DFT results

## cubic MgZnIn4O8 [F-43m]
r²SCAN results
effective mass of electrons: 0.24 m_0

## orthorhombic Ba6ZrSe5O3 [Fmm2]
r2SCAN+D3(BJ)-ATM results
effective mass of electrons: 0.50 m_0